[PBEsol] HgPt4Sc5 (P4/mmm, #123): volume = 18.0 Å³ per atom
[r2SCAN] AlAuZnTe4 (I-4, #82): volume = 30.2 Å³ per atom
[r2SCAN+D3(BJ)] Sn3HfS6Se2 (P3m1, #156), -1.5% equibiaxial strain in (10-10): volume = 23.1 Å³ per atom
[r2SCAN] PdWSi (Pnma, #62) (remark: doubtful: it relaxed to a cell whose proportions differ from the given one's by over 8%): volume = 14.5 Å³ per atom